First-principles data

Calculations on the Va_Si-Liᵢ associate in low quartz (SiO₂) (charge -2, spin 1/2, about C1 symmetry, nucleus: O with 2 Si at 1.60 to 1.65 Å, 4.83 Å from the atom with the most spin) with HSE06 hybrid DFT (remark: HSE06, which gave the structure, may spread the hole too far) yield an oxygen-17 hyperfine interaction tensor eigenvalue closest to zero of -1.75 MHz, an intermediate-magnitude principal value of the ¹⁷O hyperfine tensor of -1.88 MHz, a ¹⁷O HFC principal value A_ii (greatest in magnitude) of -7.88 MHz and a core-polarisation term of the isotropic ¹⁷O HFCC of 1.48 MHz. With r2SCAN meta-GGA, we obtain for an O atom (bonded to 2 In and 1 Ga; 3.64 Å from the defect) at an O vacancy (charge 0; the missing O was bonded to 1 In and 1 Ga; nearest metals Ga at 1.6 Å, In at 1.7 Å, Ga at 2.8 Å, Zn at 3.0 Å and Ga at 3.7 Å) in amorphous In-Ga-Zn oxide (In:Ga:Zn = 1:4:1) (remark: such values missed their lab check; a learned potential made the glass) a C_Q(¹⁷O) of 5.14 MHz and an electric field gradient asymmetry parameter of 0.32. With r2SCAN+rVV10, we obtain for the ligand transfer F* + Si(CH3)4 → CH3* + SiF(CH3)3, which hands CH3 to a top Sc atom (originally bonded to 5 F) on 5-coordinated surface site of ScF₃ (100) (cell area 1.62 nm²) a q_Bader(Sc, reacting atom) at the TS of 2.21 e, a q_Bader(F, reacting atom) at the TS of -0.85 e, a q_Bader(Si, reacting atom) at the TS of 2.88 e and a q_Bader(C, reacting atom) at the TS of -0.49 e. Calculations on an O atom (bonded to 1 In and 2 Zn; 3.31 Å from the defect) at an O vacancy (charge +2; the missing O was bonded to 1 In and 3 Zn; nearest metals Zn at 2.0 Å, Zn at 2.2 Å, Zn at 2.5 Å, In at 2.6 Å and Zn at 3.4 Å) in amorphous In-Zn oxide (In:Zn = 1:1) with r2SCAN meta-GGA (remark: not checked against measurements; a learned potential made the glass; without the cell's charged background, about 0.2 eV higher per unit of positive charge; with the core hole its sign may differ) yield an initial-state O 1s core-level binding energy shift relative to the O average in the defect-free film of -0.62 eV and an initial-state O 1s core-level binding energy shift relative to the same atom in the defect-free structure of 0.37 eV. With harmonic transition-state theory on RPBE//rev-vdW-DF2, we obtain for the reaction Ir(MeCp)(chd)* → Ir(cyclo[C(CH2)CHCHCHCH])(chd)* + H* on Ir(111) precovered with 5.6 NH per nm² (1.61 nm² cell, chd: 1,3-cyclohexadiene) (remark: the layer has a lower arrangement that the search missed; the barrier may be too high, as the path starts above the reactants' lowest state; the search may have missed a lower arrangement of the layer; may be too fast, as any rise to the separated fragments isn't counted; the reactant is unbound in this method, so this means little) a log10(k_f/s⁻¹) at 200 °C of -0.4, a log10(k_f/s⁻¹) at 300 °C of 1.9 and a log10(k_f/s⁻¹) at 400 °C of 3.5. Calculations on Cu on Be's site in wurtzite BeO (space group P63mc) with r2SCAN with HSE06 band edges (remark: less sure for a partly filled d or f shell; a charge may not be stable; an unsure finite-size correction; the host's gap may be too narrow; this method missed its lab check) yield a charge-state transition level (−1/−3) referenced to the VBM of 9.34 eV and a charge-state transition level (−1/−3) under the CBM of 0.22 eV. With r2SCAN+SOC + Boltzmann transport with a constant mean free path, we obtain for barium rhodium germanide (BaRh₂Ge₂) (space group I4/mmm, #139) (cell and coordinates from the r²SCAN meta-GGA) (remark: not checked against measurements) a transverse orbital magnetoresistance Δρ/ρ at Bλ = 100 T nm (averaged over three axes) of 0.81 %, a transverse orbital magnetoresistance Δρ/ρ at Bλ = 1000 T nm (averaged over three axes) of 20 %, a longitudinal Lorentz-force magnetoresistance Δρ/ρ_0 (three-axis mean, B × mean free path = 100 T nm) of 0.19 % and a longitudinal Lorentz-force magnetoresistance Δρ/ρ_0 (three-axis mean, B × mean free path = 1000 T nm) of 5.2 %. With r2SCAN+rVV10, we obtain for tetragonal Hf₀.₅Zr₀.₅O₂:Si (P42/nmc, Si at 18.8% of cations) (zero stress, one Hf₁₃Zr₁₃Si₆O₆₄ special quasirandom structure (SQS)) (remark: not checked against measurements; the tetragonal cell is distorted, and is tetragonal only on average) a calculated E_gap (counting any defect levels) of 4.4 eV. With ωB97M-V/SMD//B3LYP-D4 with 12 explicit outer waters, we obtain for the reaction [Zr(OH)₂(H₂O)₆]²⁺ + H₄SiO₄ ⇌ [Zr(H₃SiO₄)(OH)(H₂O)₆]²⁺ + H₂O in aqueous solution (ligand, in any protonation state: silicate) (remark: not checked against measurements, and ωB97M-V/SMD's mean absolute error on binding constants is 1.8 log units) a log K value for the reaction at 25 °C of 3.5 and a standard Gibbs free energy of reaction at 25 °C of -19.8 kJ/mol. With r2SCAN+rVV10, we obtain for a substrate-free film of 5 cation layers cut parallel to (001) from crystalline SnO₂ of the α-PbO₂ structure type (Pbcn) (4.7 x 5.7 x 5.2 Å reference cell for hkl, uncovered surfaces) (remark: not checked against measurements) a surface stress component parallel to the 4.72 Å lattice vector (positive = tensile) of 3.04 N/m, a τ_⊥ (surface stress normal to the 4.72 Å cell edge, tension positive) of 2.71 N/m and a shear surface stress abs(f_12) (axis 1 along the 4.72 Å lattice vector) of 0.00 N/m. Calculations on an O atom (neighbours Ga at 1.89 Å (which has 4 O), Ga at 1.94 Å (3 O), In at 2.23 Å (5 O), In at 2.24 Å (6 O); 2.74 Å from the defect) at an O vacancy (charge +1; the missing O was bonded to 3 Ga; nearest metals Ga at 1.8 Å, Ga at 2.3 Å, Ga at 2.7 Å, Ga at 2.9 Å and Ga at 3.0 Å) in amorphous In-Ga oxide (In:Ga = 1:2) with LAK on r2SCAN geometries (remark: not checked against measurements; a learned potential made the glass; it may ionize in a larger cell; this form is never the stable one in HSE06) yield a Fermi contact coupling A_iso of ¹⁷O of -70.2 MHz, an oxygen-17 principal hyperfine parameter A of smallest magnitude of -62.3 MHz, an intermediate-magnitude principal value of the ¹⁷O hyperfine tensor of -62.4 MHz and a largest-magnitude principal component of the oxygen-17 hyperfine interaction of -85.8 MHz. Calculations on O substituting for N at the 180° domain wall on (112̄0) in wurtzite AlN (wall: armchair IDB, defect charge: +1, wall area per defect: 107 Å²) with LDA on r2SCAN+rVV10 geometries (remark: not checked against measurements; uncorrected for its images' field, which can attract the wall) yield a defect–domain-wall binding energy (positive = attractive) of 0.110 eV and an absolute energy difference between the two domains of 0.000 eV. Calculations on the reaction CoCl₂(NH₂)(g) + e⁻ → CoCl(NH₂)⁺(g) + Cl⁻(g) + e⁻ with CCSD(T)//ωB97X-D3(BJ) (remark: not checked against measurements; a ground state's spin is unsure) yield a thermochemical threshold at 0 K of 8.02 eV. Calculations on gaseous Mo(NMe2)2⁻ (quartet, anion of: bis(dimethylamido)molybdenum) with PBE0-D3(BJ)//ωB97X-D3(BJ) yield a ΔE_elec(sextet − quartet) of 0.18 eV. Calculations on a Zn atom (bonded to 5 O; 3.85 Å from the defect) at interstitial H (charge -1; as H on metal; nearest metals Zn at 1.6 Å, Zn at 1.7 Å, In at 2.7 Å, In at 3.4 Å and Ga at 3.6 Å) in amorphous oxide with a metal composition of In:Ga:Zn = 5:1:6 with HSE06 on r2SCAN geometries (remark: such values missed their lab check; a learned potential made the glass; usually not the lowest form at this charge; includes a lasting rearrangement of the glass) yield a zinc-67 quadrupolar coupling C_Q of 32.4 MHz. Calculations on 1L-In₂S₃ (α-In₂Se₃ type) (at -1% biaxial strain, uniform polarization reversal at fixed lattice, starting with the fourfold metal below and sixfold above, s is the path length over all atoms) with r2SCAN+rVV10 (remark: not checked against measurements) yield an electrostatic potential jump across the slab at s = 0.38 Å, top minus bottom vacuum of -1.62 V, an electrostatic potential jump across the slab at s = 0.68 Å, top minus bottom vacuum of -1.53 V, an electrostatic potential jump across the slab at s = 0.99 Å, top minus bottom vacuum of -1.37 V, an electrostatic potential jump across the slab at s = 1.4 Å, top minus bottom vacuum of -1.08 V, an electrostatic potential jump across the slab at s = 1.95 Å, top minus bottom vacuum of -0.53 V and an electrostatic potential jump across the slab at s = 2.39 Å, top minus bottom vacuum of -0.02 V.